DFT results

1. Mn-doped (11-21)[1-100] symmetric tilt grain boundary in hcp Ru, solute in place of Ru, solute density per area 2.39 nm⁻²: LDA + Landauer transport (remark: the same calculation in r2SCAN missed its lab check on pure metals' clean boundaries; the functionals differ widely on the added resistance; what a magnetic solute adds depends strongly on the functional; may not be converged) solute contribution to the specific grain boundary resistance 0.038 fΩ m², resistance–area product (RA) 0.433 fΩ m², mean electron reflection probability 40.4 %, G/A (Landauer) 0.9337 ×10¹⁵ S/m²
2. Sn at the Σ3 (111)[1-10] STGB of Mo (bcc), solute in place of Mo, solute density per area 2.91 nm⁻²: PBEsol + Landauer transport (remark: the same calculation in r2SCAN missed its lab check on pure metals' clean boundaries; may not be converged) solute contribution to the specific grain boundary resistance 0.177 fΩ m², resistance–area product (RA) 0.949 fΩ m², mean electron reflection probability 54.3 %, G/A (Landauer) 0.5722 ×10¹⁵ S/m²
3. tungsten at a coherent Σ3 (111)[1-10] twin boundary in face-centered cubic copper, solute in place of Cu, solute density per area 3.01 nm⁻²: r2SCAN + Landauer transport (remark: this method missed its lab check on pure metals' clean boundaries; the solute hardly binds there; the solute's site lies off the boundary plane; may not be converged) solute contribution to the specific grain boundary resistance 0.951 fΩ m², resistance–area product (RA) 0.976 fΩ m², mean electron reflection probability 52.1 %, G/A (Landauer) 0.5341 ×10¹⁵ S/m²